We ran r2SCAN with semicore states on an O atom (bonded to 1 In and 2 Ga at 1.83 to 2.13 Å) in amorphous In-Ga oxide (In:Ga = 1:1) (defect-free, quenched sample 6) (remark: such values missed their lab check; a learned potential made the glass) and found that its C_Q (e²qQ/h) of ¹⁷O is 4.12 MHz.
We ran RPBE//r2SCAN+rVV10 on the etch step (*Ge)(*GeH)2GeBr + Br2(g) → (*GeH)2GeBr2 + *GeBr (Br2 breaking the Ge-Ge back bond) on H-terminated Ge(110) with one H per top-layer Ge atom (1.36 nm² cell) (remark: not checked against measurements) and found that its E_ads before reaction (negative = bound) is -0.03 eV and its product energy with respect to the separated reactants is -0.68 eV.
We ran rev-vdW-DF2 on the reaction SiH4* → SiH3* + H* on Ni/Si-terminated NiSi(111) precovered with 1.9 (EtCp) per nm² (1.54 nm² cell) (remark: this method missed its lab check on clean surfaces' barriers; the saddle has no imaginary mode on a rigid slab) and found that its reverse barrier height, Eb,rev, from products at infinite separation on the surface is 1.36 eV and its apparent activation barrier, referenced to the gas-phase reactant is -0.11 eV.
When the aqueous conversion of [Mn(HSO4)(H2O)5]⁺ (octahedral, sextet, ligand bound by 1 sulfuryl O, protonated at sulfuryl O) to [Mn(HSO4)(H2O)4]⁺ (octahedral, sextet, ligand bound by 2 sulfuryl O, protonated at sulfuryl O) (balanced by liquid water; ligand, in any protonation state: sulfate) is calculated with PBE0-D3(BJ)/SMD//B3LYP-D4 with no outer waters (remark: not checked against measurements), the standard free energy change ΔG° at 25 °C is 17.3 kJ/mol.